BaYCuFeO5 (I4/mmm, #139); r2SCAN+U; calculated band gap: 1.19 eV
Cu2Ti2O5 (P2); r2SCAN; calculated band gap: 0.73 eV
FeNi2Ge3 (Pnma); PBEsol; density: 8.32 g/cm³; energy above competing phases: 26 meV/atom; states at Fermi level: 0.48 per eV per atom
Mn4N3 (P4/mmm); r2SCAN; formation energy: -0.57 eV/atom
Cd3NiCr8S16 (Cmc21, #36); r2SCAN; volume: 18.7 Å³/atom
FeAl(110) surface (P4/mmm, #123); r2SCAN; work function: 4.58 eV
G-La2Si2O7 (P21/c, #14); HSE06; formation energy: -3.36 eV/atom
ordered AlSb0.8P0.2 (I-4, #82); r2SCAN+rVV10; calculated band gap: 1.45 eV
LaPdSb3 (Pbcm); r2SCAN+rVV10; bulk modulus: 75 GPa
NaF (F-43m, #216); r2SCAN; density: 2.15 g/cm³; cohesive energy: 3.79 eV/atom [measured: NaF (Fm-3m): density = 2.77 g/cm³, cohesive energy = 182 kcal/mol]
Sn2GeO6 (Pnma); r2SCAN+rVV10; density: 6.14 g/cm³; energy above competing phases: 192 meV/atom; cohesive energy: 4.87 eV/atom
NaBC2O6 (I-42d, #122); HSE06; formation energy: -1.72 eV/atom
As(0001) surface (P-3m1, #164); r2SCAN+rVV10; surface energy: 0.15 J/m2
Ti2B (I4/mcm, #140); r2SCAN; volume: 12.6 Å³/atom
Pt(NO2)2(NO3)6 (P-3), no spin; r2SCAN+rVV10; density: 2.74 g/cm³; cohesive energy: 3.71 eV/atom
LaTh2Sb3Te (Cc, #9); HSE06; calculated least direct gap: 0.58 eV; calculated band gap with spin-orbit coupling: 0.21 eV
Ga2Ge3Bi5 (P1, #1); r2SCAN+rVV10; formation energy: 0.04 eV/atom
YSe2 (P21/c, #14), non-spin-polarized; r2SCAN+rVV10; density: 5.96 g/cm³; cohesive energy: 5.09 eV/atom
YScHfO5 (Cc, #9); r2SCAN; magnetic moment: 0.00 μB/atom
Fe6GaGe (P4/mmm, #123); r2SCAN; density: 8.16 g/cm³; energy above competing phases: 42 meV/atom; cohesive energy: 4.40 eV/atom; states at Fermi level: 0.51 per eV per atom
Y3InN4 (R-3m); r2SCAN; density: 6.43 g/cm³; energy above competing phases: 41 meV/atom; cohesive energy: 5.69 eV/atom
HfCu2 (P63/mmc), no spin; r2SCAN; volume: 14.5 Å³/atom
Zn2Co3IrS8(110) surface (P4332, #212), non-spin-polarized; r2SCAN (remark: may be polar); surface energy: 1.09 J/m2
Cs2SbH (I4mm); r2SCAN+rVV10; density: 3.46 g/cm³; energy above competing phases: 6 meV/atom; cohesive energy: 2.13 eV/atom
Tl2In2Se3 (P21/c, #14); HSE06+D3; magnetic moment: 0.00 μB/atom
Y2Sn2Te (Amm2, #38); r2SCAN; magnetic moment: 0.00 μB/atom
LaYH4 (P4/mmm, #123); HSE06; calculated band gap: 0.00 eV
Na2Cu2F7 (Imma, #74); r2SCAN+U; shear modulus: 31 GPa; Young's modulus: 81 GPa
Zn3AlSb3 (C2/m, #12); r2SCAN+rVV10; volume: 25.8 Å³/atom
SnSb2Te (R-3m, #166), start: HSE06; G0W0 from HSE06 with spin-orbit coupling; margin of the class by G0W0: 0.24 eV; inversion energy by G0W0 (negative if inverted): -0.79 eV; lasting inversion energy by G0W0: -0.24 eV
CsZr3F13 (R-3m), (0001) surface; r2SCAN+rVV10; ionization potential: 7.27 eV
MgCd2As2 (P-3m1, #164); r2SCAN+rVV10; formation energy: -0.34 eV/atom